When CCHCHC on O-precovered Ir(111) (5.8 O/nm²) (surface cell area 1.03 nm²) is calculated with rev-vdW-DF2, the d_min(C–Ir), adsorbate C to surface Ir is 2.00 Å, the longest intra-adsorbate C-C bond length is 1.48 Å and the carbon–hydrogen bond length in the adsorbate is 1.09 Å.